compound; system; theory; remark; result
clean β-Ga₂O₃(010) slab; "surface O atom (bonded to 2 Ga, and to C of the adsorbate; 0.1 Å above the adsorbate-free surface's top heavy atom) beside reacted hexafluoroacetylacetone (enol) (split into C5HF6O2 (on Ga and O) and H (on O)), areal coverage of 0.73 per square nanometer"; r2SCAN+rVV10; "the surface is metastable, as it has a lower form; other products may be lower"; "shortest O–Ga bond length 1.92 angstrom; longest O–Ga bond 2.02 angstrom; O–C bond length to the adsorbate 1.49 angstrom"
bare amorphous InGaZnO4; "surface O atom (bonded to 2 Ga, and to Zr of the adsorbate; 0.2 Å below the adsorbate-free surface's top heavy atom) beside intact adsorbed ZrCp(NMe2)3, coverage 0.86 per nm²"; r2SCAN+rVV10; "one small patch, and a learned potential made the glass; at best metastable, as a reacted form is lower"; "shortest O–Ga bond length 1.83 angstrom; longest O–Ga bond 2.12 angstrom; O–Zr bond length to the adsorbate 2.12 angstrom"